Calculated properties

## amorphous SiO₂ surface with an OH density of 4.1 nm⁻², tetrakis(dimethylamido)hafnium adsorbed on a full inhibitor layer of butylphosphonic acid (bound by BuPO3H2 + OH* → PC4H10O3* + H2O; 3.4 per nm²), less one molecule per cell,, surface cell area 1.45 nm²
transition-state theory on HSE06-D3(BJ)//r2SCAN+rVV10 results
remark: not checked against measurements; one patch of a glass that a learned potential made; the slab has a lower form; with estimated vibrations
Arrhenius activation energy of molecular desorption at 250 °C: 1.27 eV
log10 k_des (k_des in s⁻¹) for desorption of the intact molecule at 150 °C: 7.2
log10 k_des (k_des in s⁻¹) for desorption of the intact molecule at 250 °C: 10.1
log10 k_des (k_des in s⁻¹) for desorption of the intact molecule at 350 °C: 12.0

## bare TiN(100), MoOCl4 adsorbed on a full inhibitor layer of acetylacetone (enol) (bound by Hacac → C5H7O2* + ½ H2; 3.4 per nm²), less one molecule per cell,, 1.78 nm² cell
transition-state theory on optB88-vdW//r2SCAN+rVV10 results
remark: not checked against measurements; its electronic state is in doubt; with estimated vibrations
Arrhenius activation energy of molecular desorption at 400 °C: 2.77 eV
log10 k_des (k_des in s⁻¹) for desorption of the intact molecule at 250 °C: -7.8
log10 k_des (k_des in s⁻¹) for desorption of the intact molecule at 400 °C: -1.9
log10 k_des (k_des in s⁻¹) for desorption of the intact molecule at 550 °C: 1.9

## amorphous Si₃N₄ with surface densities of 4.3 NH₂ and 4.3 NH per nm², MoO2Cl2 adsorbed on a full inhibitor layer of butylamine (bound by BuNH2 → C4H11N*; 1.7 per nm²), surface cell area 1.16 nm²
transition-state theory on r2SCAN+rVV10 results
remark: not checked against measurements; one patch of a glass that a learned potential made; the slab has a lower form; with estimated vibrations
Arrhenius activation energy of molecular desorption at 400 °C: 1.75 eV
log10 of the attempt frequency for molecular desorption in s⁻¹ at 400 °C: 16.9
log10 k_des (k_des in s⁻¹) for desorption of the intact molecule at 250 °C: 0.1
log10 k_des (k_des in s⁻¹) for desorption of the intact molecule at 400 °C: 3.9
log10 k_des (k_des in s⁻¹) for desorption of the intact molecule at 550 °C: 6.2

## clean (110) facet of Mo, tetrakis(dimethylamido)hafnium adsorbed, surface cell area 1.12 nm²
transition-state theory on optB88-vdW//r2SCAN+rVV10 results
remark: not checked against measurements
Arrhenius activation energy of molecular desorption at 250 °C: 3.24 eV
log10 k_des (k_des in s⁻¹) for desorption of the intact molecule at 150 °C: -15.4
log10 k_des (k_des in s⁻¹) for desorption of the intact molecule at 250 °C: -8.0
log10 k_des (k_des in s⁻¹) for desorption of the intact molecule at 350 °C: -3.0
log10 k_des (k_des in s⁻¹) for desorption of the intact molecule at 450 °C: 0.5

## amorphous Al₂O₃ surface with an OH density of 7.2 nm⁻², MoO2Cl2 adsorbed on a full inhibitor layer of iodoethane (bound by EtI + H* → C2H5* + HI; 4.5 per nm²), surface cell area 1.11 nm²
transition-state theory on ωB97M-V//r2SCAN+rVV10 results
remark: not checked against measurements; one patch of a glass that a learned potential made; the slab has a lower form; with estimated vibrations
Arrhenius activation energy of molecular desorption at 400 °C: 1.06 eV
log10 k_des (k_des in s⁻¹) for desorption of the intact molecule at 250 °C: 7.9
log10 k_des (k_des in s⁻¹) for desorption of the intact molecule at 400 °C: 10.2
log10 k_des (k_des in s⁻¹) for desorption of the intact molecule at 550 °C: 11.6

## clean (110) facet of W, bis(cyclopentadienyl)dimethylhafnium adsorbed on a full inhibitor layer of trimethoxy(propyl)silane (bound by Si(nPr)(OMe)3 → SiC5H13O2* + CH2O* + ½ H2; 2.0 per nm²), surface cell area 1.48 nm²
transition-state theory on r2SCAN+rVV10 results
remark: not checked against measurements; with estimated vibrations
Arrhenius activation energy of molecular desorption at 250 °C: 0.70 eV
log10 of the attempt frequency for molecular desorption in s⁻¹ at 250 °C: 17.8
log10 k_des (k_des in s⁻¹) for desorption of the intact molecule at 150 °C: 9.5
log10 k_des (k_des in s⁻¹) for desorption of the intact molecule at 250 °C: 11.1
log10 k_des (k_des in s⁻¹) for desorption of the intact molecule at 350 °C: 12.1

## bare Ru(0001), dichlorobis(cyclopentadienyl)hafnium adsorbed on a full inhibitor layer of aniline (bound by aniline → C6H6N* + ½ H2; 1.9 per nm²), 1.57 nm² cell
transition-state theory on r2SCAN+rVV10 results
remark: not checked against measurements; with estimated vibrations
Arrhenius activation energy of molecular desorption at 250 °C: 1.14 eV
log10 of the attempt frequency for molecular desorption in s⁻¹ at 250 °C: 18.6
log10 k_des (k_des in s⁻¹) for desorption of the intact molecule at 150 °C: 5.0
log10 k_des (k_des in s⁻¹) for desorption of the intact molecule at 250 °C: 7.6
log10 k_des (k_des in s⁻¹) for desorption of the intact molecule at 350 °C: 9.3

## bare C54-TiSi2(001), MoO2Cl2 adsorbed, 1.57 nm² cell
transition-state theory on r2SCAN+rVV10 results
remark: not checked against measurements; the slab has a lower form
Arrhenius activation energy of molecular desorption at 250 °C: 5.42 eV
log10 of the attempt frequency for molecular desorption in s⁻¹ at 250 °C: 19.0
log10 k_des (k_des in s⁻¹) for desorption of the intact molecule at 150 °C: -45.6
log10 k_des (k_des in s⁻¹) for desorption of the intact molecule at 250 °C: -33.2
log10 k_des (k_des in s⁻¹) for desorption of the intact molecule at 350 °C: -24.8
log10 k_des (k_des in s⁻¹) for desorption of the intact molecule at 450 °C: -18.8

## bare Co(0001), MoO2Cl2 adsorbed on a full inhibitor layer of acetic acid (bound by AcOH → C2H3O2* + ½ H2; 6.8 per nm²), less one molecule per cell,, 1.47 nm² cell
transition-state theory on r2SCAN+rVV10 results
remark: not checked against measurements; the inhibitors move aside, over an unknown barrier; with estimated vibrations
Arrhenius activation energy of molecular desorption at 400 °C: 1.55 eV
log10 of the attempt frequency for molecular desorption in s⁻¹ at 400 °C: 17.2
log10 k_des (k_des in s⁻¹) for desorption of the intact molecule at 250 °C: 2.2
log10 k_des (k_des in s⁻¹) for desorption of the intact molecule at 400 °C: 5.6
log10 k_des (k_des in s⁻¹) for desorption of the intact molecule at 550 °C: 7.7

## hydroxylated monoclinic ZrO₂ (-111) surface with a bridging OH density of 4.5 nm⁻², bis(ethylcyclopentadienyl)ruthenium adsorbed on a full inhibitor layer of acetic acid (bound by AcOH + OH* → C2H3O2* + H2O; 4.5 per nm²), surface cell area 1.33 nm²
transition-state theory on rev-vdW-DF2//r2SCAN+rVV10 results
remark: not checked against measurements; with estimated vibrations
Arrhenius activation energy of molecular desorption at 250 °C: 0.70 eV
log10 k_des (k_des in s⁻¹) for desorption of the intact molecule at 150 °C: 9.9
log10 k_des (k_des in s⁻¹) for desorption of the intact molecule at 250 °C: 11.5
log10 k_des (k_des in s⁻¹) for desorption of the intact molecule at 350 °C: 12.6

## amorphous TiO₂ surface with an OH density of 4.1 nm⁻², HfCl4 adsorbed on a full inhibitor layer of butanethiol (bound by BuSH + OH* → C4H9S* + H2O; 2.7 per nm²), surface cell area 1.46 nm²
transition-state theory on r2SCAN+rVV10 results
remark: not checked against measurements; one patch of a glass that a learned potential made; with estimated vibrations
Arrhenius activation energy of molecular desorption at 250 °C: 2.03 eV
log10 of the attempt frequency for molecular desorption in s⁻¹ at 250 °C: 17.8
log10 k_des (k_des in s⁻¹) for desorption of the intact molecule at 150 °C: -6.4
log10 k_des (k_des in s⁻¹) for desorption of the intact molecule at 250 °C: -1.7
log10 k_des (k_des in s⁻¹) for desorption of the intact molecule at 350 °C: 1.4

## clean (111) facet of Cu, tetrakis(dimethylamido)hafnium adsorbed on a full inhibitor layer of trichloro(propyl)silane (bound by Si(nPr)Cl3 → SiC3H7Cl2* + Cl*; 2.0 per nm²), less one molecule per cell,, surface cell area 1.48 nm²
transition-state theory on rev-vdW-DF2//r2SCAN+rVV10 results
remark: not checked against measurements; with estimated vibrations
Arrhenius activation energy of molecular desorption at 250 °C: 1.00 eV
log10 k_des (k_des in s⁻¹) for desorption of the intact molecule at 150 °C: 7.2
log10 k_des (k_des in s⁻¹) for desorption of the intact molecule at 250 °C: 9.5
log10 k_des (k_des in s⁻¹) for desorption of the intact molecule at 350 °C: 11.0